First-principles data

crystal; system; method; remark; result
a-HfO2 (6.7 OH/nm²); "reaction O-H* + HfCp2Me2 → O-Hf(C5H5)2Me* + CH4 (HfCp2Me2 = bis(cyclopentadienyl)dimethylhafnium) at a full inhibitor layer of aniline (bound by aniline + OH* → C6H6N* + H2O; 4.2 per nm²), less one molecule per cell,, 1.19 nm² surface unit cell, gas-phase pressure of 10 Pa"; transition-state theory on r2SCAN+rVV10; "not checked against measurements; a surface atom is drawn up, over an unknown barrier; one patch of a glass that a learned potential made; with estimated vibrations"; "log10 of the net rate per site in s⁻¹, ignoring competing reactions (150 °C) -19.0; log10 of the net rate per site in s⁻¹, ignoring competing reactions (250 °C) -15.9; log10 of the net rate per site in s⁻¹, ignoring competing reactions (350 °C) -13.7"
Cu(111) (clean surface); Zr atom (bonded to 4 Br, and to 3 Cu of the surface) of intact adsorbed ZrBr4, adsorbed at a surface density of 1.14 × 10¹⁴ per cm²; PBEsol ΔSCF on r2SCAN+rVV10 geometries; "not checked against measurements; less sure for a transition metal in a compound"; core-level Zr 3d5/2 binding-energy shift (relative to Zr bonded to 4 Br in gaseous ZrBr4, after adding the adsorbate-free surface's work function) -3.21 eV
single Ir atom on free-standing graphene with a divacancy whose rim is decorated with one H on each of its 4 atoms; at the site where it adsorbs; r2SCAN+rVV10; this method missed its lab check; distance from the sheet's mid-plane 0.68 Å
the reaction Ti(CH3)Cl3* + AlCl2* → Ti(CH3)Cl2* + AlCl3* on Al-terminated γ-TiAl(110); -; RPBE//rev-vdW-DF2; "this method puts whole depositions too far uphill; may include the slab's own magnetism"; reaction energy (each species adsorbed separately) 0.19 eV